With HSE06 hybrid DFT, we obtain for Hg$_2$Sb$_2$O$_7$ (C2/c) a calculated smallest direct gap of 1.67 eV.

Calculations on Cs$_4$OCl$_2$ (Cmmm) with r2SCAN+rVV10 yield a pressure derivative of the average refractive index (dn/dP) of 48.07 10⁻³ per GPa, a stress-optical constant C$_{max}$ of 44.17 per TPa, a highest AO figure of merit for longitudinal acoustic waves of 64.72 10⁻¹⁵ s³/kg and a Brillouin figure (n⁷p²/ρv)_max of 458 10⁻⁹ m² s/kg.

Calculations on KZn4ScO6 (R-3m) with HSE06 hybrid DFT yield a calculated energy band gap of 3.38 eV.

Calculations on MgZnTi$_2$O$_6$ (R3) with HSE06 hybrid DFT yield a ΔH$_f$ of -2.81 eV atom⁻¹.